Calculated properties

* Au3 K1 Na2 P2 (R-3m, No. 166), K_Au (q = 0) defect, relative to the pure elements, supercell of 32 atoms: PBEsol (remark: doubtful) formation enthalpy 1.43 eV
* Ba1 Bi1 La1 (I4/mmm, No. 139), La_Ba (q = 0) defect, relative to the pure elements, supercell of 30 atoms: vdW-DF (remark: doubtful: it includes the strain energy of another functional's geometry) formation enthalpy 0.61 eV
* Br1 I2 La1 (P21/m, No. 11), V_La (q = 0) defect, relative to the pure elements, supercell of 32 atoms: HSE06 (remark: doubtful: it includes the strain energy of another functional's geometry) formation enthalpy 10.02 eV
* Mo1 W3 (I4/mmm, No. 139), V_W (q = 0) defect (site 3 of 3), 32-atom host supercell, W-rich regime: r2SCAN+SOC formation enthalpy 3.68 eV
* Sc4IrCu2In (R-3m), neutral Ir vacancy, 32-atom cell, from the pure elements: SOGGA (remark: doubtful: it includes the strain energy of another functional's geometry) formation enthalpy 2.94 eV
* Al1 In1 P1 Sb1 (P21/m, No. 11), In_Al (q = 0) defect, relative to the pure elements, supercell of 32 atoms: LDA (remark: doubtful: it includes the strain energy of another functional's geometry) formation enthalpy 0.71 eV
* Fe1 Ir7 (Fm-3m, No. 225), V_Ir (q = 0) defect (site 1 of 3), 32-atom host supercell, Ir-rich regime: HSE06 (remark: doubtful: it includes the strain energy of another functional's geometry) formation enthalpy 3.01 eV
* Au1 Ba2 P1 (R-3m, No. 166), V_P (q = 0) defect, relative to the pure elements, supercell of 28 atoms: r2SCAN+D3(BJ)-ATM (remark: doubtful) formation enthalpy 2.43 eV
* Hf3Ti2In3 (P63/mcm), neutral Ne interstitial, 32-atom cell, from the pure elements: MACE-MPA-0 (machine-learned potential) formation enthalpy 0.33 eV
* Cd2 Se1 Te1 (Pm, No. 6), Cu_i (q = 0) defect, relative to the pure elements, supercell of 24 atoms: PBEsol formation enthalpy 1.58 eV
* Au1 Cs1 S1 Se2 (C2/c, No. 15), V_S (q = 0) defect, relative to the pure elements, supercell of 30 atoms: PBEsol formation enthalpy 0.23 eV
* Al1 Ir1 Li1 Nb1 (F-43m, No. 216), Li_Ir (q = 0) defect, relative to the pure elements, supercell of 32 atoms: r2SCAN formation enthalpy 5.36 eV